{"compound": "rearranged bare (0001) surface of β-Si₃N₄ after fluorine replaces 5.3 nitrogen atoms per square nanometer in a ratio of 3 F to one N", "system": "simulation cell with a 1.50 nm² cross-section parallel to the surface", "method": "HSE06//r²SCAN+rVV10", "remark": "a rebuilt layer, which a real surface needn't reach", "highest occupied level of the slab's upper half (relative to vacuum) [eV]": -8.92, "lowest unoccupied level of the slab's upper half (relative to vacuum) [eV]": -2.18}